{"formula": "Ca3Ti8SnF40", "sg": "Cm", "xc": "PBE0", "density [g/cc]": 2.73}
{"formula": "ZrCo2Si2", "sg": "I4/mmm", "xc": "r²SCAN", "density [g/cc]": 6.63, "energy relative to competing phases [meV atom⁻¹]": -51, "atomisation energy per atom [eV/atom]": 5.64, "DOS at the Fermi level [per eV per atom]": 0.41}
{"formula": "beta-PbTeO3", "xc": "r2SCAN+rVV10", "density [g/cc]": 7.61, "energy relative to competing phases [meV atom⁻¹]": -11, "atomisation energy per atom [eV/atom]": 4.08, "observed": "PbTeO3 (cubic): density 7.51 g/cm³ (X-ray density)"}
{"formula": "DyCu4Al", "sg": "P3m1", "xc": "r²SCAN", "density [g/cc]": 8.13, "DOS at the Fermi level [per eV per atom]": 0.558}
{"formula": "Y2Co2Al", "sg": "Immm", "xc": "r²SCAN", "density [g/cc]": 5.60, "energy relative to competing phases [meV atom⁻¹]": 9, "atomisation energy per atom [eV/atom]": 4.53, "DOS at the Fermi level [per eV per atom]": 0.42}
{"formula": "CaV4O6", "sg": "P21/m", "xc": "r2SCAN+U", "density [g/cc]": 4.90, "energy relative to competing phases [meV atom⁻¹]": 17}
{"formula": "Cu8Hg4AuSi3Te8Se8", "sg": "C2", "xc": "r2SCAN+rVV10", "density [g/cc]": 6.75, "atomisation energy per atom [eV/atom]": 3.17, "DOS at the Fermi level [per eV per atom]": 0.32}
{"formula": "SmLuO3", "sg": "Pnma", "xc": "r²SCAN", "density [g/cc]": 8.84, "energy relative to competing phases [meV atom⁻¹]": 31}
{"formula": "Ta2Fe3Ge", "sg": "P63/mmc", "xc": "r²SCAN", "density [g/cc]": 12.22, "energy relative to competing phases [meV atom⁻¹]": -39, "atomisation energy per atom [eV/atom]": 5.87, "DOS at the Fermi level [per eV per atom]": 0.88}
{"formula": "CaMg2Sc2O6", "sg": "Cmcm", "xc": "r²SCAN", "density [g/cc]": 3.77, "energy relative to competing phases [meV atom⁻¹]": 24, "atomisation energy per atom [eV/atom]": 6.19}
{"formula": "hexagonal TlZnF3", "xc": "r²SCAN", "density [g/cc]": 7.48, "energy relative to competing phases [meV atom⁻¹]": -5, "atomisation energy per atom [eV/atom]": 3.58}
{"formula": "Na4PbO4", "sg": "P-1", "xc": "r²SCAN", "density [g/cc]": 4.34, "energy relative to competing phases [meV atom⁻¹]": 22, "atomisation energy per atom [eV/atom]": 3.49}
{"formula": "CdGa2GeN4", "sg": "I-42m", "xc": "r²SCAN", "density [g/cc]": 6.48, "energy relative to competing phases [meV atom⁻¹]": 47, "atomisation energy per atom [eV/atom]": 4.06}
{"formula": "In2AsTe", "sg": "P4/mmm", "xc": "r²SCAN", "density [g/cc]": 6.78, "energy relative to competing phases [meV atom⁻¹]": 202, "atomisation energy per atom [eV/atom]": 2.72, "DOS at the Fermi level [per eV per atom]": 0.22}
{"formula": "rutile SnO2", "sg": "P42/mnm", "xc": "r²SCAN", "density [g/cc]": 6.90, "atomisation energy per atom [eV/atom]": 4.85, "observed": "density 6.95 g/cm³ (cassiterite, single crystal), cohesive energy 4.77 eV per atom (tetragonal, atomization enthalpy at 298 K, thermochemical cycle)"}
{"formula": "InVO4", "sg": "I41/amd", "xc": "r²SCAN", "density [g/cc]": 5.20, "energy relative to competing phases [meV atom⁻¹]": 61, "atomisation energy per atom [eV/atom]": 5.29, "observed": "InVO4 (phase not stated): density 4.61 g/cm³ (crystalline phase)"}